{"formula": "InSc3O6", "sg": "Cm", "case": "+3.6% biaxial strain in the (010) plane", "xc": "PET-MAD-S 1.6 (machine-learned potential)", "volume [Å³ per atom]": 13}
{"formula": "wurtzite GaSb", "sg": "No. 186", "case": "at 2 GPa", "xc": "r2SCAN", "enthalpy relative to the R-3m structure [meV/atom]": -483.2}
{"formula": "MgHfO3", "sg": "I4/mcm", "xc": "HSE06@PBE", "calculated smallest direct gap [eV]": 3.617}
{"formula": "Ge₃Sn", "sg": "No. 225", "xc": "PBEsol", "formation energy [eV per atom]": 0.2}